First-principles data

Crystal  Space group  Case  Functional  Remark  Result
Ti-doped 2H-WSe2 monolayer (free-standing) with Ti replacing W and a neighbouring adsorbed H atom  -  -  r²SCAN+rVV10  the same atoms are lower as another defect; not checked against measurements  binding energy for neutral defects (> 0 is attractive) 1.42 eV
Al4Ca  No. 139  Ca_Al-V_Al pair  PBEsol  not checked against measurements  binding energy for Al vacancy and Ca on Al's site (> 0 is attractive) 1.32 eV
Al3Ti (titanium trialuminide)  No. 139  Al_Ti-V_Ti pair, D0_22 structure  r²SCAN  not checked against measurements  binding energy for Ti vacancy and Al on Ti's site (> 0 is attractive) 0.09 eV
Hf-doped 2H-WS2 monolayer (free-standing) with Hf replacing W and a neighbouring adsorbed H atom  -  -  HSE06  the same atoms are lower as another defect; not checked against measurements  binding energy for neutral defects (> 0 is attractive) 1.68 eV
Al2Y  No. 227  Al_Y-V_Y pair  r²SCAN  not checked against measurements  binding energy for Y vacancy and Al on Y's site (> 0 is attractive) -0.08 eV
h-BN (monolayer, freestanding) with In_B and an adjacent H adatom  -  -  rev-vdW-DF2  depends on the cell's size; not checked against measurements  binding energy for neutral defects (> 0 is attractive) 3.60 eV
V_MoV_S vacancy complex on adjacent sites in freestanding monolayer 2H-MoS2  -  -  rev-vdW-DF2  not checked against measurements  binding energy for neutral defects (> 0 is attractive) 2.01 eV
Pd2Si (palladium silicide)  No. 189  Pd_Si-V_Si pair  r²SCAN  not checked against measurements; the crystal distorts easily, so it may depend on the cell  binding energy for Si vacancy and Pd on Si's site (> 0 is attractive) 0.02 eV
RuAl (ruthenium aluminide)  No. 221  Al_Ru-V_Ru pair  RPBE  not checked against measurements; uses lower magnetic states in which it wasn't relaxed  binding energy for Ru vacancy and Al on Ru's site (> 0 is attractive) 0.16 eV
double Se vacancy on adjacent sites of the same plane in free-standing monolayer 1T-HfSe2  -  -  rev-vdW-DF2  depends on the cell's size; not checked against measurements  binding energy for neutral defects (> 0 is attractive) -0.27 eV
Al3Ir  No. 194  Ir_Al-V_Al pair  RPBE  not checked against measurements; a lower form of the defect may exist; the crystal distorts easily, so it may depend on the cell; may not be converged with the cell's size  binding energy for Al vacancy and Ir on Al's site (> 0 is attractive) -0.39 eV
vacancy of Pt beside a vacancy of Se in free-standing monolayer 1T-PtSe2  -  -  r²SCAN+rVV10  depends on the cell's size; not checked against measurements  binding energy for neutral defects (> 0 is attractive) 1.01 eV
Al2La  Fd-3m  Al on La's site paired with one La vacancy  PBEsol  not checked against measurements  binding energy for La vacancy and Al on La's site (> 0 is attractive) -0.02 eV
Ru2Al3  No. 139  Al_Ru-V_Ru pair  RPBE  not checked against measurements; uses lower magnetic states in which it wasn't relaxed  binding energy for Ru vacancy and Al on Ru's site (> 0 is attractive) 0.30 eV
Zr2Si (dizirconium silicide)  No. 140  Si_Zr-V_Zr pair  r²SCAN  not checked against measurements; its lowest form is Si vacancy plus 2 × Si on Zr's site; uses lower magnetic states in which it wasn't relaxed  binding energy for Si vacancy and 2 × Si on Zr's site (> 0 is attractive) 1.83 eV
Al5Mo  No. 167  Al_Mo-V_Mo pair  PBEsol  not checked against measurements  binding energy for Mo vacancy and Al on Mo's site (> 0 is attractive) 0.09 eV
Ru2Si  No. 62  Vac_Si defect  r²SCAN  not checked against measurements; its lowest form is Ru vacancy plus Ru on Si's site  binding energy for Ru vacancy and Ru on Si's site (> 0 is attractive) 0.31 eV
vacancy of Se beside a vacancy of Se across the layer in free-standing monolayer SnSe (puckered)  -  -  HSE06  depends on the cell's size; not checked against measurements  binding energy for neutral defects (> 0 is attractive) 0.53 eV
TiSi (titanium monosilicide)  No. 62  V_Ti–V_Si complex  RPBE  not checked against measurements  binding energy for Si vacancy and Ti vacancy (> 0 is attractive) 0.79 eV
Hf_Mo–V_Te complex in free-standing monolayer 2H-MoTe2  -  -  rev-vdW-DF2  not checked against measurements  binding energy for neutral defects (> 0 is attractive) 0.22 eV
Re2Al  I4/mmm  Re-Al divacancy  r²SCAN  not checked against measurements; uses lower magnetic states in which it wasn't relaxed  binding energy for Al vacancy and Re vacancy (> 0 is attractive) 0.08 eV
Ti5Si3 (pentatitanium trisilicide)  No. 193  V_Ti–V_Si complex  PBEsol  not checked against measurements  binding energy for Si vacancy and Ti vacancy (> 0 is attractive) 0.50 eV
Al3Y  No. 194  Al_Y-V_Y pair  PBEsol  not checked against measurements  binding energy for Y vacancy and Al on Y's site (> 0 is attractive) 0.13 eV
RuSi (ruthenium monosilicide)  No. 221  Ru_Si-V_Si pair  r²SCAN  not checked against measurements; uses lower magnetic states in which it wasn't relaxed  binding energy for Si vacancy and Ru on Si's site (> 0 is attractive) -0.02 eV
AuAl2  Fm-3m  Au on Al's site paired with one Al vacancy  r²SCAN  not checked against measurements  binding energy for Al vacancy and Au on Al's site (> 0 is attractive) 0.05 eV
Al3Ta (tantalum trialuminide)  No. 139  Al_Ta-V_Ta pair, D0_22 structure  r²SCAN  not checked against measurements  binding energy for Ta vacancy and Al on Ta's site (> 0 is attractive) 0.16 eV
vacancy of As beside a vacancy of As in free-standing monolayer arsenene (buckled honeycomb)  -  -  rev-vdW-DF2  depends on the cell's size; not checked against measurements  binding energy for neutral defects (> 0 is attractive) 1.62 eV
ZrAl  No. 63  V_Zr–V_Al complex  PBEsol  not checked against measurements  binding energy for Al vacancy and Zr vacancy (> 0 is attractive) 0.69 eV
pair of neighboring Se vacancies in the same atomic plane of a freestanding GaSe monolayer  -  -  rev-vdW-DF2  not checked against measurements  binding energy for neutral defects (> 0 is attractive) 0.18 eV
VSi2 (vanadium disilicide)  No. 180  substitutional Si on the V sublattice paired with a single V vacancy  PBEsol  not checked against measurements  binding energy for V vacancy and Si on V's site (> 0 is attractive) 0.32 eV
Al8Mo3  C2/m  Al on Mo's site paired with one Mo vacancy, cell with β = 101°  PBEsol  not checked against measurements  binding energy for Mo vacancy and Al on Mo's site (> 0 is attractive) 0.27 eV
Al3Hf  No. 139  Al_Hf-V_Hf pair, D0_22 structure  PBEsol  not checked against measurements; its lowest form is 2 × Hf vacancy plus Al interstitial  binding energy for 2 × Hf vacancy and Al interstitial (> 0 is attractive) 1.40 eV